DFT results

- AlSb [P6₃mc, #186]: r²SCAN's bands fitted to HSE06's (with spin-orbit coupling) SOC-included HSE06 gap of the input bands 1.49 eV
- MoTeSe [P-3m1, #164], temperature: 900, bands: hse06, carriers: electrons, doping: 19: r²SCAN's bands fitted to HSE06's (with spin-orbit coupling) SOC-included HSE06 gap of the input bands 0.93 eV
- HgAsP [C222₁, #20], temperature: 600, bands: hse06, carriers: holes, doping: 19: r²SCAN's bands fitted to HSE06's (with spin-orbit coupling) SOC-included HSE06 gap of the input bands 0.93 eV
- AgBiTeSe [R3m, #160], temperature: 300, bands: hse06, carriers: holes, doping: 19: r²SCAN's bands fitted to HSE06's (with spin-orbit coupling) SOC-included HSE06 gap of the input bands 0.28 eV